Simulation summary

Calculations on CoFe₃Mn₂ (space group P4/mmm, no. 123) (2.5 GPa) with DFT-PBEsol (remark: doubtful) yield a magnetic moment of 0.44 μB per atom.

Calculations on F₆MoNaTl₂ (space group Fm3̄m, no. 225) (biaxially strained by +1% in the (111) plane) with r²SCAN+rVV10 yield a magnetic moment of 0.30 μB per atom.

With DFT-r2SCAN, we obtain for In₃NiSe₆V₂ (space group P6̄2m, no. 189) a magnetic moment of 0.31 μB per atom.

Calculations on Na₂NiO₂ (space group R3̄m, no. 166) with vdW-DF-cx yield a magnetic moment of 0.28 μB per atom.